crystal & case & method & remark & log10 of the uptake rate on TiN(100) over that on Al2O3 at 150 °C \\
\hline
clean TiN(100) vs. a-Al2O3 with 7.2 OH/nm² & initial uptake of Mo(C6H6)2 after the inhibitor bis(dimethylamino)dimethylsilane (100 Pa; a layer with a one-molecule gap in each cell wherever it stays), precursor pressure of 10 Pa & transition-state theory on r²SCAN+rVV10 (no better than guessing on published processes) & this method missed its lab check on sticking probabilities; first steps on ideal surfaces, not a film's selectivity; one patch of a glass that a learned potential made; the slab has a lower form; this approach missed its lab check on selectivity; uptake on TiN(100) is rough & 10.6 \\